First-principles data

Within r2SCAN+rVV10, a (100) slab of ZrNi2Si2 (I4/mmm) (7.5 Å film) is found to have a WF of 4.69 eV. Within r2SCAN, niobium substituting for hafnium (Nb_Hf) in HfZr2Ru3 (P4/mmm) (1 in 4) is found to have a substitution energy of 1.33 eV.